| compound | method | remark | 0 K thermochemical threshold energy [eV] |
|---|---|---|---|
| the gas-phase dissociative electron attachment e⁻ + BMe2(NEtMe) → BMe2 + NEtMe⁻ | r²SCAN-D4//ωB97X-D3(BJ) | not checked against measurements | 4.34 |